the gas-phase reaction Mg(NEt2)2 → Mg(NEt2) + NEt2 was studied in a collision-limit estimate on r²SCAN-D4//PBE0-D3(BJ) (remark: not checked against measurements), where its upper-bound log10 k(p→∞) at 200 °C, with k in s⁻¹ equals -10.6, its upper-bound log10 k(p→∞) at 300 °C, with k in s⁻¹ equals -5.3 and its upper-bound log10 k(p→∞) at 400 °C, with k in s⁻¹ equals -1.6.

Within a collision-limit estimate on ωB97M(2)//PBE0-D3(BJ), the gas-phase reaction GaMe2Ph → GaMe2 + Ph (remark: not checked against measurements) is found to have an upper-bound log10 k(p→∞) at 200 °C, with k in s⁻¹ of -22.0, an upper-bound log10 k(p→∞) at 300 °C, with k in s⁻¹ of -14.8 and an upper-bound log10 k(p→∞) at 400 °C, with k in s⁻¹ of -9.7.

the gas-phase reaction Cr(CO)3 → Cr(CO)2 + CO was studied in a collision-limit estimate on ωB97M-V//PBE0-D3(BJ) (remark: not checked against measurements; a ground state's spin is unsure), where its upper-bound log10 k(p→∞) at 200 °C, with k in s⁻¹ equals 4.0, its upper-bound log10 k(p→∞) at 300 °C, with k in s⁻¹ equals 6.2 and its upper-bound log10 k(p→∞) at 400 °C, with k in s⁻¹ equals 7.7.

the gas-phase reaction [Hf(NHMe)4]2 → 2 Hf(NHMe)4 was studied in a collision-limit estimate on ωB97M-V//PBE0-D3(BJ) (remark: not checked against measurements), where its upper-bound log10 k(p→∞) at 200 °C, with k in s⁻¹ equals 3.3, its upper-bound log10 k(p→∞) at 300 °C, with k in s⁻¹ equals 6.5 and its upper-bound log10 k(p→∞) at 400 °C, with k in s⁻¹ equals 8.7.

Within a collision-limit estimate on r²SCAN-D4//PBE0-D3(BJ), the gas-phase reaction GaI3 → GaI2 + I (remark: not checked against measurements) is found to have an upper-bound log10 k(p→∞) at 200 °C, with k in s⁻¹ of -11.2, an upper-bound log10 k(p→∞) at 300 °C, with k in s⁻¹ of -6.2 and an upper-bound log10 k(p→∞) at 400 °C, with k in s⁻¹ of -2.7.

Within a collision-limit estimate on CCSD(T)//PBE0-D3(BJ), the gas-phase reaction Ir(MeCp)(C4H6) → Ir(MeCp) + butadiene (C4H6: butadiene) (remark: not checked against measurements) is found to have an upper-bound log10 k(p→∞) at 200 °C, with k in s⁻¹ of -30.0, an upper-bound log10 k(p→∞) at 300 °C, with k in s⁻¹ of -21.1 and an upper-bound log10 k(p→∞) at 400 °C, with k in s⁻¹ of -14.8.

the gas-phase reaction CH2F2 → CH2F + F was studied in a collision-limit estimate on ωB97M(2)//PBE0-D3(BJ) (remark: not checked against measurements), where its upper-bound log10 k(p→∞) at 200 °C, with k in s⁻¹ equals -37.2, its upper-bound log10 k(p→∞) at 300 °C, with k in s⁻¹ equals -27.6 and its upper-bound log10 k(p→∞) at 400 °C, with k in s⁻¹ equals -20.9.

the gas-phase reaction [Ca(Me-amd)2]2 → 2 Ca(Me-amd)2 (Me-amd: N,N'-dimethylacetamidinato) was studied in a collision-limit estimate on ωB97M-V//PBE0-D3(BJ) (remark: not checked against measurements), where its upper-bound log10 k(p→∞) at 200 °C, with k in s⁻¹ equals -0.6, its upper-bound log10 k(p→∞) at 300 °C, with k in s⁻¹ equals 2.9 and its upper-bound log10 k(p→∞) at 400 °C, with k in s⁻¹ equals 5.4.

Within a collision-limit estimate on PBE0-D3(BJ), the gas-phase reaction Ge(NMe2)3(OiPr) → Ge(NMe2)2(OiPr) + NMe2 (remark: not checked against measurements) is found to have an upper-bound log10 k(p→∞) at 200 °C, with k in s⁻¹ of -11.4, an upper-bound log10 k(p→∞) at 300 °C, with k in s⁻¹ of -5.8 and an upper-bound log10 k(p→∞) at 400 °C, with k in s⁻¹ of -1.9.

the gas-phase reaction SnMe2(OMe)2 → SnMe2(OMe) + OMe was studied in a collision-limit estimate on r²SCAN-D4//PBE0-D3(BJ) (remark: not checked against measurements), where its upper-bound log10 k(p→∞) at 200 °C, with k in s⁻¹ equals -15.0, its upper-bound log10 k(p→∞) at 300 °C, with k in s⁻¹ equals -9.0 and its upper-bound log10 k(p→∞) at 400 °C, with k in s⁻¹ equals -4.8.

the gas-phase reaction SnH2 → SnH + H was studied in a collision-limit estimate on r²SCAN-D4//PBE0-D3(BJ) (remark: not checked against measurements; spin-orbit coupling is treated only roughly), where its upper-bound log10 k(p→∞) at 200 °C, with k in s⁻¹ equals -11.5, its upper-bound log10 k(p→∞) at 300 °C, with k in s⁻¹ equals -6.7 and its upper-bound log10 k(p→∞) at 400 °C, with k in s⁻¹ equals -3.4.

Within a collision-limit estimate on ωB97M(2)//PBE0-D3(BJ), the gas-phase reaction SrCp2 → SrCp + Cp (remark: not checked against measurements) is found to have an upper-bound log10 k(p→∞) at 200 °C, with k in s⁻¹ of -22.2, an upper-bound log10 k(p→∞) at 300 °C, with k in s⁻¹ of -15.0 and an upper-bound log10 k(p→∞) at 400 °C, with k in s⁻¹ of -10.0.

Within a collision-limit estimate on CCSD(T)//PBE0-D3(BJ), the gas-phase reaction ZrH(OMe)3 → ZrH(OMe)2 + OMe (remark: not checked against measurements) is found to have an upper-bound log10 k(p→∞) at 200 °C, with k in s⁻¹ of -36.3, an upper-bound log10 k(p→∞) at 300 °C, with k in s⁻¹ of -26.5 and an upper-bound log10 k(p→∞) at 400 °C, with k in s⁻¹ of -19.7.

Within a collision-limit estimate on ωB97M(2)//PBE0-D3(BJ), the gas-phase reaction RuO → Ru + O (remark: not checked against measurements; spin-orbit coupling is treated only roughly) is found to have an upper-bound log10 k(p→∞) at 200 °C, with k in s⁻¹ of -36.4, an upper-bound log10 k(p→∞) at 300 °C, with k in s⁻¹ of -27.3 and an upper-bound log10 k(p→∞) at 400 °C, with k in s⁻¹ of -20.9.

the gas-phase reaction Cr(C6H6)(CO)3 → Cr(C6H6)(CO)2 + CO was studied in a collision-limit estimate on ωB97M(2)//PBE0-D3(BJ) (remark: not checked against measurements; a ground state's spin is unsure), where its upper-bound log10 k(p→∞) at 200 °C, with k in s⁻¹ equals -9.2, its upper-bound log10 k(p→∞) at 300 °C, with k in s⁻¹ equals -4.2 and its upper-bound log10 k(p→∞) at 400 °C, with k in s⁻¹ equals -0.8.

Within a collision-limit estimate on PBE0-D3(BJ), the gas-phase reaction Cr(CO)5(N2) → Cr(CO)5 + N2 (remark: not checked against measurements) is found to have an upper-bound log10 k(p→∞) at 200 °C, with k in s⁻¹ of 7.4, an upper-bound log10 k(p→∞) at 300 °C, with k in s⁻¹ of 9.2 and an upper-bound log10 k(p→∞) at 400 °C, with k in s⁻¹ of 10.4.

Within a collision-limit estimate on r²SCAN-D4//PBE0-D3(BJ), the gas-phase reaction CH2F2 → CHF2 + H (remark: not checked against measurements) is found to have an upper-bound log10 k(p→∞) at 200 °C, with k in s⁻¹ of -27.0, an upper-bound log10 k(p→∞) at 300 °C, with k in s⁻¹ of -19.3 and an upper-bound log10 k(p→∞) at 400 °C, with k in s⁻¹ of -13.8.

Within a collision-limit estimate on ωB97M-V//PBE0-D3(BJ), the gas-phase reaction PBr2 → PBr + Br (remark: not checked against measurements) is found to have an upper-bound log10 k(p→∞) at 200 °C, with k in s⁻¹ of -12.8, an upper-bound log10 k(p→∞) at 300 °C, with k in s⁻¹ of -7.9 and an upper-bound log10 k(p→∞) at 400 °C, with k in s⁻¹ of -4.4.

Within a collision-limit estimate on ωB97M(2)//PBE0-D3(BJ), the gas-phase reaction Rh(allyl)(CO)3 → Rh(allyl)(CO)2 + CO (remark: not checked against measurements) is found to have an upper-bound log10 k(p→∞) at 200 °C, with k in s⁻¹ of 11.9 and an upper-bound log10 k(p→∞) at 300 °C, with k in s⁻¹ of 12.9.

Within a collision-limit estimate on CCSD(T)//PBE0-D3(BJ), the gas-phase reaction AlCl(OiPr)2 → Al(OiPr)2 + Cl (remark: not checked against measurements) is found to have an upper-bound log10 k(p→∞) at 200 °C, with k in s⁻¹ of -37.2, an upper-bound log10 k(p→∞) at 300 °C, with k in s⁻¹ of -27.7 and an upper-bound log10 k(p→∞) at 400 °C, with k in s⁻¹ of -21.0.

the gas-phase reaction BMe(NH2)2 → BMe(NH2) + NH2 was studied in a collision-limit estimate on ωB97M(2)//PBE0-D3(BJ) (remark: not checked against measurements), where its upper-bound log10 k(p→∞) at 200 °C, with k in s⁻¹ equals -40.4, its upper-bound log10 k(p→∞) at 300 °C, with k in s⁻¹ equals -30.1 and its upper-bound log10 k(p→∞) at 400 °C, with k in s⁻¹ equals -22.8.

Within a collision-limit estimate on PBE0-D3(BJ), the gas-phase reaction BMe2(acac) → BMe2 + acac (acac: acetylacetonato) (remark: not checked against measurements) is found to have an upper-bound log10 k(p→∞) at 200 °C, with k in s⁻¹ of -37.3, an upper-bound log10 k(p→∞) at 300 °C, with k in s⁻¹ of -27.1 and an upper-bound log10 k(p→∞) at 400 °C, with k in s⁻¹ of -19.8.

Within a collision-limit estimate on ωB97M-V//PBE0-D3(BJ), the gas-phase reaction Cr(CO)5(OH2) → Cr(CO)5 + H2O (remark: not checked against measurements; a structure keeps a stray imaginary mode) is found to have an upper-bound log10 k(p→∞) at 200 °C, with k in s⁻¹ of 8.8, an upper-bound log10 k(p→∞) at 300 °C, with k in s⁻¹ of 10.2 and an upper-bound log10 k(p→∞) at 400 °C, with k in s⁻¹ of 11.1.

Within a collision-limit estimate on ωB97M-V//PBE0-D3(BJ), the gas-phase reaction Pt(CO)3(PH3) → Pt(CO)3 + PH3 (remark: not checked against measurements) is found to have an upper-bound log10 k(p→∞) at 200 °C, with k in s⁻¹ of 11.2, an upper-bound log10 k(p→∞) at 300 °C, with k in s⁻¹ of 12.3 and an upper-bound log10 k(p→∞) at 400 °C, with k in s⁻¹ of 13.1.